Computed values

Q: What does transition-state theory on optB88-vdW//r2SCAN+rVV10 give for the reaction [C4H7O]* + HfCl4 → Cl* + [C4H7O]HfCl3* at a full inhibitor layer of butanal (bound by butanal → C4H7O* + ½ H2; 6.1 per nm²) on bare Co(0001) (1.47 nm² cell, gas at 10 Pa) (remark: not checked against measurements; a higher saddle may lie on the way; from a constrained structure, not a true saddle; the top may be a constrained point on the way into the layer; with estimated vibrations)?
A: The Arrhenius activation energy of the reaction from the adsorbed state (250 °C) is 3.02 eV, the log10 of the rate constant of the reaction from the adsorbed state in s⁻¹ (250 °C) is -17.0, the log10 of the reverse rate constant in s⁻¹ (250 °C) is 5.8 and the log10 of the forward rate per site in s⁻¹, ignoring the reverse reaction (250 °C) is -25.9.

Q: What does HSE06 ΔSCF on r2SCAN geometries give for an O atom (neighbours Zn at 1.91 Å (which has 4 O), Zn at 1.98 Å (3 O), In at 2.11 Å (6 O)) in amorphous indium gallium zinc oxide with an atomic ratio of In:Ga:Zn = 2:2:1 (no defects, quench #3) (remark: not checked against measurements; a learned potential made the glass)?
A: The core-level O 1s binding-energy shift (relative to its element's mean in the defect-free film) is -0.74 eV.

Task: estimate the a collision-limit estimate on r2SCAN-D4//PBE0-D3(BJ) result for the gas-phase reaction Rh(allyl)(CO)3 → Rh(allyl)(CO)2 + CO (remark: not checked against measurements).
Answer: log10 of an upper bound on the high-pressure rate constant in s⁻¹ (200 °C) 10.7, log10 of an upper bound on the high-pressure rate constant in s⁻¹ (300 °C) 11.9 and log10 of an upper bound on the high-pressure rate constant in s⁻¹ (400 °C) 12.8

Q: What does RPBE//r2SCAN+rVV10 give for the etch step HCl(g) → Cl (on 1 Hf) + H (on 1 O) (HCl splitting its H-Cl bond, starting over Hf and O) on amorphous HfO2 with 6.7 OH per nm² (1.19 nm² cell) (remark: not checked against measurements; one patch of a glass that a learned potential made)?
A: The adsorption energy before reaction (negative if bound) is -0.03 eV and the reaction energy (from the separated reactants to the product) is -0.31 eV.

Q: What does r2SCAN+rVV10 on rescaled PBEsol geometries give for the ledge along [010] on the (100)-oriented surface of aluminum (Al) (#225) (unreconstructed, monatomic step, from vicinal (701), terrace width 14.1 Å) (remark: such dipoles came out smaller than the few measured ones)?
A: The step dipole moment per period (positive if it lowers the work function) is 0.094 D.

Task: estimate the r2SCAN+rVV10 result for the reaction H2O(g) → OH* + H* (dissociative adsorption) at the two atoms of one dimer (bare Ge and bare Ge) on bare silicon (001) wafer surface, 2×1 reconstructed (2.36 nm² supercell) (remark: the adsorbed state is at another site).
Answer: zero-point correction to the activation barrier (from the adsorbed state) -0.16 eV and zero-point correction to the adsorption energy before reaction 0.10 eV

Task: estimate the r2SCAN+rVV10 result for the Sr5Ti4O13 member of the Ruddlesden-Popper homologous series ((001) film clamped to the lattice of SrMoO3, space group Cmc21) (remark: not checked against measurements).
Answer: mean bond length of Sr 2.722 Å, shortest bond of Sr 2.461 Å, effective coordination number of Sr 10.3, largest displacement of Sr from its ideal site 0.11 Å, mean bond length of Ti 1.952 Å and shortest bond of Ti 1.884 Å

Q: What does r²SCAN give for an O atom (bonded to 3 Ga; 2.75 Å from the defect) at interstitial H (charge -1; as a hydroxyl; nearest metals Zn at 2.1 Å, Ga at 2.4 Å, In at 2.5 Å, Zn at 2.6 Å and Zn at 2.7 Å) in amorphous InGaZnO4 (remark: not checked against measurements; a learned potential made the glass; metals trap two of the electrons, and in HSE06 such forms are almost never as stable as charge +1; includes a lasting rearrangement of the glass; without the cell's charged background, about 0.2 eV higher per unit of positive charge; with the core hole its sign may differ)?
A: The initial-state O 1s binding-energy shift (relative to its element's mean in the defect-free film) is 0.32 eV and the initial-state O 1s binding-energy shift (relative to the same atom without the defect) is -0.13 eV.

Task: estimate the scalar-relativistic ωB97M-V result for an isolated system of one neutral lithium atom and one neutral tungsten atom (lowest potential curve found, separated-atom asymptote set to zero) (remark: not checked against measurements; lacks spin-orbit coupling, which matters here).
Answer: interaction energy (2.2 Å apart) -1.272 eV

Q: What does detailed balance with unit sticking on r2SCAN+rVV10//rev-vdW-DF2 give for CpH on the Si/Ti-terminated Ti5Si3(0001) surface (remark: the same calculation in rev-vdW-DF2 missed its lab check on binding energies; run without spin, with rev-vdW-DF2's change with spin added; the program warned about an electronic state)?
A: The log10 of the desorption rate constant in s⁻¹ (200 °C) is -7.2, the log10 of the desorption rate constant in s⁻¹ (300 °C) is -2.8 and the log10 of the desorption rate constant in s⁻¹ (400 °C) is 0.2.

Task: estimate the HSE06 ΔSCF on r2SCAN geometries result for the Sn_Ga–V_Ga pair in monoclinic gallium oxide (charge -2, on the Ga site with 4 O at 1.84 to 1.87 Å, atom: O with 3 Ga at 1.89 to 1.94 Å, 2.0 Å from the defect) (remark: such values missed their lab check).
Answer: core-level O 1s binding-energy shift (relative to the same site in the perfect crystal) -1.92 eV and core-level O 1s binding-energy shift (relative to the mean over O's sites in the perfect crystal) -1.82 eV

Q: What does RPBE//rev-vdW-DF2 give for the (130) surface of zirconium disilicide (ZrSi2) (#63) (outer planes as cut: Si/Si/ZrSi/Si at depths of 0.0/1.5/1.7/2.7 Å, axes: 3.7 × 14.8 × 3.7 Å) (remark: not checked against measurements; the surface reconstructs far from this termination)?
A: The surface energy (at mid-range chemical potentials) is 1.4 J/m2.

Task: estimate the transition-state theory on r2SCAN+rVV10 result for the reaction Mo(PhEt)2 → C16H19Mo* + H* (by C-H scission, on the surface's metal atoms; Mo(PhEt)2 = bis(ethylbenzene)molybdenum) at a full inhibitor layer of butanethiol (bound by BuSH → C4H9S* + ½ H2; 5.6 per nm²), less one molecule per cell, on clean TiN(100) surface (lateral cell area 1.78 nm², under 10 Pa of gas) (remark: not checked against measurements; a structure isn't fully relaxed; from a constrained structure, not a true saddle; its electronic state is in doubt; the reference layer relaxed to a lower form; with estimated vibrations).
Answer: log10 of the prefactor of the reaction from the adsorbed state in s⁻¹ (250 °C) 12.8 and log10 of the rate constant of the reaction from the adsorbed state in s⁻¹ (250 °C) -19.7

Q: What does PBEsol give for Si randomly substituted for Nb in niobium disilicide (NbSi2) (#180) (37% of Nb sites, equivalent to 12.2 per 100 total lattice sites) (remark: the lattice partly rebuilt itself on relaxing)?
A: The shortest distance from Nb to the nearest Nb is 3.11 Å, the shortest distance from Nb to the nearest Si is 2.47 Å and the shortest distance from Si to the nearest Si is 2.26 Å.

Q: What does DD-r2SCAN give for the Ge_Si–V_Si pair in diamond cubic silicon (#227) (total magnetization (μB): 1 for q = -1, 0 for q = -2, metastable minimum for q = -1) (remark: one vibration describes it poorly; such values missed their lab check)?
A: The Huang Rhys factor (charge -1, from the geometry of charge -2) is 19, the effective phonon energy (charge -1, along the -1/-2 configuration coordinate) is 14 meV, the Huang Rhys factor (charge -2, from the geometry of charge -1) is 19, the effective phonon energy (charge -2, along the -1/-2 configuration coordinate) is 17 meV and the emission width at 0 K (hole capture at charge -2) is 0.05 eV.

Q: What does transition-state theory on optB88-vdW//r2SCAN+rVV10 (no better than guessing on published processes) give for the initial uptake of MoO2Br2 with no inhibitor on bare TiN(100) versus amorphous SiO2 with 4.1 OH per nm² (precursor at 10 Pa) (remark: r2SCAN+rVV10 missed its lab check on sticking probabilities; first steps on ideal surfaces, not a film's selectivity; one patch of a glass that a learned potential made; the limits are for a further step that takes 1 s or no time; the slab has a lower form; this approach missed its lab check on selectivity; uptake on TiN(100) may be too high)?
A: The lower limit of log10 of the uptake rate on TiN(100) over that on SiO2 (250 °C) is 2.3, the lower limit of log10 of the uptake rate on TiN(100) over that on SiO2 (400 °C) is 2.9, the lower limit of log10 of the uptake rate on TiN(100) over that on SiO2 (550 °C) is 3.2, the upper limit of log10 of the uptake rate on TiN(100) over that on SiO2 (250 °C) is 5.2, the upper limit of log10 of the uptake rate on TiN(100) over that on SiO2 (400 °C) is 5.1 and the upper limit of log10 of the uptake rate on TiN(100) over that on SiO2 (550 °C) is 5.1.

Task: estimate the r²SCAN result for the antiphase domain boundary on (110) in zinc telluride (ZnTe) (#216) (after in-plane rigid-body translation from the ideal structure, repeat period 30 Å) (remark: not checked against measurements).
Answer: calculated band gap narrowing 1.038 eV, valence band edge relative to the perfect crystal's 0.540 eV and conduction band edge relative to the perfect crystal's -0.498 eV

Task: estimate the RPBE-D3//r2SCAN+rVV10 result for ZnEt2 adsorbed on bare β-Si3N4(0001) (coverage 0.67 per nm², intact) (remark: not checked against measurements; the surface is metastable, as it has a lower form; at best metastable, as a reacted form is lower in r2SCAN+rVV10).
Answer: adsorption energy (negative if bound) -0.57 eV

Q: What does r²SCAN give for a Ga atom (neighbours O at 1.82, 1.83 and 1.93 Å; nearest metal Ga at 2.89 Å; 1.74 Å from the defect) with the most spin in its sphere at an O vacancy (charge +1; the missing O was bonded to 3 Ga; nearest metals Ga at 1.7 Å, Ga at 1.9 Å, Ga at 2.6 Å, Zn at 3.4 Å and Ga at 3.4 Å) in amorphous In-Ga-Zn oxide (In:Ga:Zn = 1:4:1) (remark: not checked against measurements; a learned potential made the glass; this method's Ga and In couplings were 30 to 70% too small in two measured radicals; the isotropic part lacks core polarization; this form is never the stable one in HSE06)?
A: The isotropic ⁶⁹Ga hyperfine coupling is 1367 MHz, the principal ⁶⁹Ga hyperfine value (smallest in size) is 1302 MHz, the principal ⁶⁹Ga hyperfine value (middle in size) is 1306 MHz and the principal ⁶⁹Ga hyperfine value (largest in size) is 1492 MHz.

Task: estimate the HSE06 + transition-state theory with a kT/h prefactor result for a Si dangling bond (backed by one Ge, one O and one Si) near the interface of HfO2/SiO2 on Si0.75Ge0.25(001) strained to Si (0.6 Å into the Si0.75Ge0.25 from interface 1, the upper (001) face of Si0.75Ge0.25 against SiO2, total charge 0, reaction: Si-H → H in one of that atom's back bonds) (remark: one path at one site in one model; this method missed its lab check).
Answer: log10 of the zero-point-corrected forward rate per second (at 125 °C) -14.5 and log10 of the zero-point-corrected forward rate per second (at 400 °C) -3.1

Task: estimate the B2GP-PLYP-D3(BJ)//ωB97X-D3(BJ) result for the gas-phase dissociative electron attachment e⁻ + nOctSH → CH2CH2CH2CH2CH2CH2SH + C2H5⁻ (parent molecule: 1-octanethiol) (remark: not checked against measurements).
Answer: thermochemical threshold energy at 0 K 3.98 eV

Task: estimate the rev-vdW-DF2 result for CH3C adspecies on the Al termination of RuAl(100).
Answer: shortest bond from adsorbate C to surface Al 1.96 Å, shortest bond from adsorbate C to surface Ru 2.50 Å, C-C bond length within the adsorbate 1.51 Å and longest C-H bond length within the adsorbate 1.12 Å

Task: estimate the PBEsol result for orthorhombic Pca2_1 ZrO2 with Gd and Si on 6.25% and 3.12% of the cation sites and compensating V_O on 1.56% of the O sites (fully relaxed, single Zr29Gd2SiO63 SQS) (remark: not checked against measurements; 4f levels left out).
Answer: calculated band gap (counting any defect levels) 3.6 eV

Task: estimate the rev-vdW-DF2 result for the elementary step NH3(ads) + F(ads) → NH2(ads) + HF(ads) on the Si-terminated (10-12) surface of TaSi2 (remark: not checked against measurements).
Answer: reaction energy (each species adsorbed separately) 0.64 eV